Hg3ZrSe2Br6 in P-3m1; r2SCAN+rVV10; occupied Br 4p band center relative to the valence band maximum -1.64 eV
trigonal CaCs$_3$Ge$_2$Cl$_9$ in P$\bar{3}$m1; r2SCAN+rVV10; occupied Cl 3p band center relative to the valence band maximum -2.90 eV